Task: estimate the HSE06-D3(BJ)//r²SCAN+rVV10 result for H2 adsorbed on methylated amorphous SiO2 (a model of SiOCH), with 2.8 Si-CH3 and 1.4 OH per nm², carrying the product of O-H* + MoO2Br2 → O-MoO2Br* + HBr (1.45 nm² cell) (remark: not checked against measurements; one patch of a glass that a learned potential made; the slab may have a lower form).
Answer: E_ads of the molecule (negative = bound) -0.08 eV